Computed values

## bare Ru(0001) versus amorphous SiO2 with 4.1 F per nm², initial uptake of tricarbonyl(trimethylenemethane)ruthenium after the inhibitor (dimethylamino)trimethylsilane (100 Pa; a layer with a one-molecule gap in each cell wherever it stays), precursor pressure at the surface 10 Pa
transition-state theory on r²SCAN+rVV10 (no better than guessing on published processes) results
remark: this method missed its lab check on sticking probabilities; first steps on ideal surfaces, not a film's selectivity; one patch of a glass that a learned potential made; the slab has a lower form; this approach missed its lab check on selectivity; uptake on Ru(0001) may be too high; uptake on fluorinated SiO2 is rough
log10 of the uptake rate on Ru(0001) over that on fluorinated SiO2 (150 °C): 21.4
log10 of the uptake rate on Ru(0001) over that on fluorinated SiO2 (250 °C): 18.0
log10 of the uptake rate on Ru(0001) over that on fluorinated SiO2 (350 °C): 15.7